First-principles data

Within r²SCAN, BiLi<sub>7</sub>O<sub>6</sub> (R3m) is found to have a D<sub>calc</sub> of 3.95 g/cm3, a formation energy ΔE<sub>cp</sub> relative to the most competing phases of 19 meV per atom and an atomization energy per atom of 3.98 eV per atom. Ga<sub>4</sub>Re (Im-3m) was studied in PBEsol with the coupling to phonons, where its Sommerfeld coefficient equals 7.69 mJ/(mol K²). potassium aluminum tetrafluoride (KAlF<sub>4</sub>) (P2<sub>1</sub>/c) was studied in r²SCAN, where its ε<sub>inf</sub> equals 1.94, its wavenumber of the softest optical phonon equals 29 1/cm, its highest zone-centre vibrational frequency including the LO shift equals 778 1/cm and its dielectric factor 1/ε∞ − 1/ε0 in the Fröhlich coupling equals 0.414. Within r2SCAN+U, LiNiMn2O6 (R3) is found to have a D<sub>calc</sub> of 4.94 g/cm3. Within GGA-PBE, BaGaPbH (P3m1) is found to have a ΔE<sub>f</sub> of -0.43 eV per atom. Within r²SCAN, AlBa<sub>4</sub>Si<sub>3</sub> (Amm2) is found to have a charge-current spin polarization P<sub>j</sub> (majority spin positive) of 0.0 %, a ħω_p (minimum over directions) of 0.80 eV, a maximum plasma frequency over all directions of 1.88 eV, a bulk resistivity times mean free path, ρ<sub>0λ</sub> of 56.8 10⁻¹⁶ Ω m², a best-axis resistivity scaling figure of merit ρ<sub>0</sub> × λ of 40.6 10⁻¹⁶ Ω m² and a ρ<sub>0λ</sub> along the worst transport axis of 164.2 10⁻¹⁶ Ω m². TaLa<sub>2</sub>ON<sub>3</sub> (I4mm) was studied in GGA-PBEsol, where its ΔE<sub>f</sub> equals -1.95 eV per atom. Zr<sub>6</sub>Cs<sub>12</sub>AsF<sub>33</sub> (P1) was studied in r²SCAN, where its ΔE<sub>f</sub> equals -3.54 eV per atom. Ra7BaPt (Immm) was studied in r²SCAN, where its average volume per atom equals 65.5 Å^3/atom. Li2MnN2 (P-3m1) was studied in r²SCAN, where its theoretical bandgap energy equals 1.24 eV. Within HSE06+D3, Ca2BrF2 (P4/nmm) is found to have a ΔE<sub>f</sub> of -3.17 eV per atom. Y2ScGa6 (P6/mmm) was studied in r²SCAN, where its ΔE<sub>f</sub> equals -0.70 eV per atom.